Calculated properties

With rev-vdW-DF2, we obtain for Ru(C2H4)Cp(CO)2 adsorbed on Ru(10-15) (remark: this method missed its lab check; some starts fell apart, so it may be short-lived) a ΔE_form (ref. Ru(s), CH₄(g), H₂O(g), H₂(g)) of 6.82 eV.
With r2SCAN+rVV10//rev-vdW-DF2, we obtain for BH₂/Mo(321) (remark: the same calculation in rev-vdW-DF2 missed its lab check) a reaction energy of formation from gaseous BH₃ and gaseous H₂ of -2.96 eV.